DFT results

compound; space group; functional; result
Ca2Ni4Zn13; No. 160; r2SCAN; "density 6.90 g/cc; energy above the convex hull of competing phases 14 meV per atom; E_coh 2.48 eV atom⁻¹; DOS at the Fermi level 0.42 per eV per atom"
Y2FeMoO7; No. 74; r2SCAN+U; "density 5.55 g/cc; energy above the convex hull of competing phases 37 meV per atom"
Lu2TeO6; No. 136; PBE; "density 7.87 g/cc; energy above the convex hull of competing phases 46 meV per atom; E_coh 5.71 eV atom⁻¹"
Pd5Au2Hg; No. 139; PBE; "density 14.02 g/cc; energy above the convex hull of competing phases 28 meV per atom; E_coh 3.18 eV atom⁻¹; DOS at the Fermi level 0.65 per eV per atom"
Fe6OF11; No. 38; r2SCAN+U; "density 4.31 g/cc; energy above the convex hull of competing phases 16 meV per atom"
TlLaTe2; No. 123; r2SCAN+rVV10; "density 7.61 g/cc; energy above the convex hull of competing phases 125 meV per atom; E_coh 4.09 eV atom⁻¹; DOS at the Fermi level 0.09 per eV per atom"
Al2CrF9; No. 164; r2SCAN+U; "density 3.11 g/cc; energy above the convex hull of competing phases 24 meV per atom"
Li3PaO4; No. 139; r2SCAN; "density 6.15 g/cc; E_coh 5.71 eV atom⁻¹"